Calculated properties

| compound | system | theory | remark | initial-state In 1s binding-energy shift (relative to its element's mean in the defect-free film) [eV] | initial-state In 1s binding-energy shift (relative to the same atom without the defect) [eV] |
|---|---|---|---|---|---|
| amorphous InGaZnO4 of low density (5.53 g/cm³) | In atom (bonded to 5 O; 3.84 Å from the defect) at an O vacancy holding two H (charge 0; as two H on metals; the missing O was bonded to 2 In, 1 Ga and 1 Zn; nearest metals Ga at 1.7 Å, Zn at 2.1 Å, In at 2.5 Å, In at 2.8 Å and Ga at 2.9 Å) | r2SCAN meta-GGA | not checked against measurements; a learned potential made the glass; with the core hole its sign may differ | -0.09 | -0.14 |